First-principles data

A Hf-on-Al substitution neighboring the H interstitial in alpha-alumina [R-3c] (charge -1, spin 1/2, about C1 symmetry, nucleus: Al with 6 O at 1.84 to 2.00 Å, 3.45 Å from the atom with the most spin) was studied in DFT-HSE06 (remark: the isotropic part lacks core polarization), where its principal ²⁷Al hyperfine value (smallest in size) equals 12.6 MHz, its principal ²⁷Al hyperfine value (middle in size) equals 13.0 MHz and its principal ²⁷Al hyperfine value (largest in size) equals 14.9 MHz. A Re-on-Al substitution in AlN (aluminum nitride) (charge -1, spin 5/2, about C3v symmetry, nucleus: Al with 4 N at 1.88 to 1.90 Å, 5.3 Å from the atom with the most spin, mean of 6 alike) was studied in DFT-HSE06 (remark: the isotropic part lacks core polarization), where its principal ²⁷Al hyperfine value (smallest in size) equals 1.21 MHz, its principal ²⁷Al hyperfine value (middle in size) equals 1.25 MHz and its principal ²⁷Al hyperfine value (largest in size) equals 1.79 MHz.